Simulation summary

1. tin(IV) oxide (P6₂22), P = 4 GPa: MS2 (remark: doubtful) hole mass (harmonic mean over directions) 8.961 m_e
2. MgCr2O4 (Cmc21), +1% uniaxial strain along [001]: PBE (remark: doubtful) hole mass (harmonic mean over directions) 8.622 m_e
3. Sn4Ge2SeTe5 (P3m1), +3% biaxial strain in the (0001) plane, other dimensions held: PBE hole mass (harmonic mean over directions) 0.172 m_e, energy relative to the unstrained cell 13.99 meV/atom, mean in-plane stress, positive in tension 2.406 GPa
4. Hf1 O6 Pb2 Ti1 (P4/mmm): PBEsol (remark: doubtful: the differences between the cells may be largely numerical noise or rounding) hole mass (harmonic mean over directions) 0.444 m_e
5. Au2 Li7 N3 (R3̄m): PBE+D3 (remark: doubtful: the gap is so narrow that the bands may be inverted) hole mass (harmonic mean over directions) 1.672 m_e
6. Al6 As1 P2 Sb3 (Cm), uniaxial [001] strain of -0.8%: PBE hole mass (harmonic mean over directions) 0.214 m_e, energy relative to the unstrained cell 0.452 meV/atom, uniaxial stress, positive in tension -0.725 GPa
7. Ge2 N2 O1 (Cmc2₁), +3% equibiaxial strain in (001): mBJ (remark: doubtful) hole mass (harmonic mean over directions) 2.683 m_e
8. TaVO5 (Pm), at 10 GPa: PBE hole mass (harmonic mean over directions) 1.768 m_e
9. Hg1 S6 Zn5 (P3m1), at the lattice parameters of Cd₅HgS₆: GLLB-SC hole mass (harmonic mean over directions) 0.525 m_e
10. Mg1 O6 Zn5 (Cm): PBE hole mass (harmonic mean over directions) 0.571 m_e
11. Al1 N3 Y2 (P3̄m1), P = 8 GPa: r²SCAN hole mass (harmonic mean over directions) 0.433 m_e
12. Li2 N2 O3 S3 (C2), uniaxial [100] strain of +2%: LDA (remark: doubtful) hole mass (harmonic mean over directions) 1.817 m_e
13. AlBN2 (P3m1), -1% biaxial strain in the (0001) plane: GLLB-SC hole mass (harmonic mean over directions) 0.851 m_e
14. HfZrSi2O8 (P2): r²SCAN (remark: doubtful) hole mass (harmonic mean over directions) 2.474 m_e
15. HfZrTi2O8 (C222), +0.8% uniaxial strain along [001]: PBEsol (remark: doubtful) hole mass (harmonic mean over directions) 2.511 m_e
16. Hf1 N2 O1 Si1 (Cm): PBE (remark: doubtful) hole mass (harmonic mean over directions) 1.457 m_e
17. W3MoS4Se4 (Cm), +0.8% biaxial strain in the (100) plane: GFN1-xTB (tight binding) hole mass (harmonic mean over directions) 0.719 m_e, energy relative to the unstrained cell 1.440 meV/atom, mean in-plane stress, positive in tension 1.588 GPa
18. Hf2 O6 Ti1 (P3̄m1), at the lattice parameters of Hf₂ZrO₆: PBEsol hole mass (harmonic mean over directions) 0.700 m_e
19. Ba1 Hf1 O6 Sr1 Zr1 (Pmmm), uniaxial strain ∥ [001]: +1%, transverse dimensions constant: PBEsol (remark: doubtful) hole mass (harmonic mean over directions) 1.262 m_e
20. Bi2InGaO6 (P-6m2), at 3 GPa: WC hole mass (harmonic mean over directions) 1.329 m_e
21. Al1 N5 Sc4 (R3̄m): r²SCAN hole mass (harmonic mean over directions) 0.403 m_e
22. Al1 Ga1 In2 O6 (R3), uniaxial strain ∥ [0001]: +2.25%, transverse dimensions constant: PBE hole mass (harmonic mean over directions) 1.706 m_e, energy relative to the unstrained cell 4.453 meV/atom, uniaxial stress, positive in tension 6.011 GPa
23. CsPbI₂Br perovskite (P4/mmm): PBEsol hole mass (harmonic mean over directions) 0.121 m_e
24. Al2 La1 O6 Sc1 (I4̄2m): PBE hole mass (harmonic mean over directions) 1.071 m_e